Calculations on a (101) slab of Y₉Co₈Ga₇ (Pm) with r2SCAN yield a surface energy of 1.23 J/m².
Calculations on ZnScGaTiO₆ (P2₁/m) with r2SCAN yield a magnetic moment of 0.00 μB per atom.
Calculations on LiMgIn37CrN40 (Pm) with r2SCAN yield a volume of 15.4 Å³ per atom.
Calculations on K₂VSbS₅ (P2₁/m) with r2SCAN+rVV10 yield a formation energy of -1.03 eV per atom.
With derived from HSE06, and from the study of doping limits (r2SCAN+rVV10, against HSE06's band edges), we obtain for Rb₃Ta₃W₁₃S₃₂ (P-6) a span between the two doping limits of 0.64 eV.
Calculations on ordered CdSe₀.₅S₀.₅ (I4₁/amd) with r2SCAN yield a density of 6.45 g/cm³, an energy above competing phases of 100 meV/atom and a cohesive energy of 2.59 eV/atom.
Calculations on MnSbO₄ (Cmmm) with r2SCAN+U yield a bulk modulus of 161 GPa.
Calculations on Tm₄GaTe₃ (P2/c) with PBEsol (remark: 4f moments left out) yield a magnetic moment of 0.00 μB per atom.
With r2SCAN, we obtain for a (001) slab of RbV₄O₁₀ (Cmcm) (remark: on (001), next to O and V) a barrier to splitting gaseous H2 in r2SCAN of 1.71 eV, an energy of H2's fragments side by side in r2SCAN of 1.08 eV and a transition-state energy for splitting H2 in r2SCAN of 1.71 eV.
With HSE06, we obtain for Ba₁₆O₁₅(O₂) (I4/mmm) a calculated band gap of 3.31 eV.
With r2SCAN+rVV10, we obtain for K₂HfO₃ (Immm) a calculated band gap of 3.56 eV.
With r2SCAN, we obtain for a (11-20) slab of MoO₃ (molybdenum(VI) oxide) (P6₃cm) a surface energy of 0.56 J/m².